gaseous Zn(OSiMe3)2 (name: bis(trimethylsiloxo)zinc) was studied in G0W0@ωB97X-D3(BJ)//ωB97X-D3(BJ) (remark: not checked against measurements), where its electron binding energy of occupied level 8, numbered downward from the highest with degenerate levels taken together equals 13.5 eV, its electron binding energy of occupied level 9, numbered downward from the highest with degenerate levels taken together equals 13.9 eV, its electron binding energy of occupied level 10, numbered downward from the highest with degenerate levels taken together equals 14.4 eV, its electron binding energy of occupied level 11, numbered downward from the highest with degenerate levels taken together equals 14.4 eV, its electron binding energy of occupied level 12, numbered downward from the highest with degenerate levels taken together equals 14.6 eV and its electron binding energy of occupied level 13, numbered downward from the highest with degenerate levels taken together equals 15.5 eV.
a Si dangling bond (backed by two Si and one Ge) with B in place of the Si near the interface of HfO2/SiO2 on Si0.75Ge0.25(001) strained to Si (0.5 Å into the Si0.75Ge0.25 from interface 1, the upper (001) face of Si0.75Ge0.25 against SiO2) was studied in hybrid DFT (HSE06) (remark: one site in one model; shallow levels aren't counted), where its stable charge state at the VBM of Si0.75Ge0.25 equals 0.00 e and its q (E_F at Si0.75Ge0.25 CBM) equals -1 e.
Within HSE06 on r2SCAN geometries, an O atom (bonded to 3 In and 2 Zn; 3.21 Å from the defect) at an O vacancy holding one H (charge +1; as H on metal; the missing O was bonded to 1 In and 3 Zn; nearest metals Zn at 1.7 Å, Zn at 2.2 Å, In at 2.2 Å, Zn at 2.5 Å and Zn at 3.2 Å) in amorphous indium-zinc oxide (1:3 In:Zn) (remark: such values missed their lab check; a learned potential made the glass) is found to have an oxygen-17 quadrupolar coupling C_Q of -2.34 MHz.
Ir at an interstitial site (Ir_i) in trigonal V2N (#162) was studied in RPBE on r2SCAN geometries (remark: not checked against measurements), where its Ir defect formation energy (reference: elemental bulk Ir) equals 4.36 eV.
the F_O defect in a-Ga-Zn-O (Ga/Zn = 1/1) (at an O site originally bonded to Ga at 1.86 Å, Ga at 1.87 Å, Zn at 1.93 Å) was studied in HISS (remark: a learned potential made the glass; not checked against measurements; one site in one model; includes a lasting rearrangement of the glass), where its (+/-) CTL below the CBM equals 0.28 eV.
Within hybrid DFT (HSE06), Co_Mo–H_ad complex in free-standing monolayer 2H-MoS2 is found to have a stable charge state at midgap Fermi level of 0.00 e, a most positive stable charge state of 1 e and a lower end of the range of stable charges of -1 e.
A surface Zn atom (bonded to 3 O, and to Zn of the adsorbate; 1.4 Å below the adsorbate-free surface's top heavy atom) beside intact adsorbed ZnEt2 on hydroxylated wurtzite ZnO(0001) surface with 5.6 OH per nm² in bridge sites (coverage 0.92 per nm²) was studied in PBEsol ΔSCF on r2SCAN+rVV10 geometries (remark: its lab check passed, but had no case like this; the slab has an unscreened polarization field; the slab's own field lowers the top's lines by roughly 0.2 eV against the substrate's; its calibration, in a metal, may not carry over; at best metastable, as a reacted form is lower; a bond of the surface opens), where its Zn 2p3/2 core ionization energy (relative to the vacuum level of the surface with no adsorbate, calibrated using one experimental peak) equals 1024.58 eV.
Within r2SCAN+rVV10, the reaction Si2H5* → SiH2* + SiH3* (decomposition of an adsorbed fragment; the group's SiH3 moves to a surface Ge atom that is three or more bonds from its site, and its Si atom bonds to a surface Ge atom that is two bonds from its site) at the two atoms of one dimer (Ge-Si2H5 and Ge-H) on otherwise clean Ge(001)-2×1 (2.56 nm² cell) (remark: not checked against measurements; a state with two lone dangling bonds may have a lower, spin-polarized form; other bonds change too; the reference surface relaxed to a lower form) is found to have an E_rxn of 0.12 eV.
solid Rh(C6H8)(C5H4Me) (C6H8 has SMILES C1=CCCC=C1) (molecular crystal, space group P21/c, 4 formula units per primitive cell, hypothetical packing copied from the Ir analogue) was studied in r2SCAN+rVV10//rev-vdW-DF2 (remark: the same calculation in rev-vdW-DF2 missed its lab check on differences between like compounds), where its sublimation enthalpy ΔH_sub at 298 K equals 100.5 kJ mol⁻¹.
Within r2SCAN + T-matrix and Boltzmann transport, Ti replacing Zn (Ti_Zn) in rhombohedral ZnInGaO4 (#160) (ordered model, charge +2, no free-carrier scattering, 1e20 defects/cm³) (remark: this method missed its lab check on dopants that give free carriers; the defect's scattering is probably a little low; the real, disordered material conducts heat much less well) is found to have an average phonon-defect scattering rate at 0.5 THz due to force-constant changes only of 0.011 ns⁻¹ and an average phonon-defect scattering rate at 1.5 THz due to force-constant changes only of 2.2 ns⁻¹.
A Cl atom (bonded to Al of the surface; accepting an H bond from O) of reacted HCl (split into Cl (on Al) and H (on O)) on OH-terminated α-Al2O3(1-102) with terminal and bridging OH densities of 4.1 and 4.1 nm⁻², respectively (coverage 0.82 per nm²) was studied in PBEsol ΔSCF on r2SCAN+rVV10 geometries (remark: its lab check passed, but had no case like this; other products may be lower), where its Cl 2p3/2 core ionization energy (relative to the vacuum level of the surface with no adsorbate, calibrated using one experimental peak) equals 203.46 eV.
Within DD-RSH-CAM, Sr replacing Ce (Sr_Ce) in ceria (CeO2) (remark: r2SCAN misplaces the host's 4f levels) is found to have a (2+/0) CTL above the VBM of 1.48 eV, a (2+/0) CTL below the CBM of 3.66 eV, a (0/2-) CTL above the VBM of 1.71 eV and a (0/2-) CTL below the CBM of 3.42 eV.
An O atom (bonded to 2 In and 1 Ga at 1.82 to 2.33 Å) in a-InGaZnO (In:Ga:Zn = 3:1:1) (defect-free, quenched sample 5) was studied in DFT (r2SCAN) (remark: such values missed their lab check; a learned potential made the glass), where its oxygen-17 quadrupolar coupling C_Q equals 5.23 MHz and its η_Q equals 0.23.
Within RPBE at r2SCAN's lattice, O at an interstitial site neighboring B replacing Si (O_i–B_Si) in 4H-SiC (#186) (4H polytype, charge 0, C1 but nearly Cs symmetry, local vibrational mode: the 3rd highest of 3) (remark: may lie within the host's longitudinal optical band) is found to have a harmonic vibrational wavenumber of 975 cm^-1.
Zn replacing Ga neighboring Cd replacing Ga (Zn_Ga–Cd_Ga) in zinc-blende GaP (in its lowest form at each charge) was studied in hybrid DFT (HSE06) (remark: the pair may not be bound; not checked against measurements), where its lowest principal value of the elastic dipole tensor for q = -2, E_F = E_VBM (positive = expansive) equals 4.8 eV, its second-largest principal value of the elastic dipole tensor P_ij at q = -2 with the Fermi level at the valence band edge (positive sign for expansion) equals 5.0 eV and its maximum principal elastic dipole, charge -2, E_F − E_VBM = 0 (positive for expansion) equals 5.3 eV.
the reaction Mo((CH3)3CN)2Cl2* → Mo((CH3)3CN)Cl2* + (CH3)3CN* on Mo(110) precovered with 9.1 CO per nm² (1.75 nm² cell) was studied in RPBE//rev-vdW-DF2 (remark: the barrier may be far too high, as the path may not begin at the reactant's lowest pose; the surface itself rearranges; the layer rearranges into a higher form than its reference, and a lower one may exist; any barrier to entering the layer is left out; only an estimate, as no saddle converged), where its TS energy vs. gas-phase reactant equals 3.21 eV.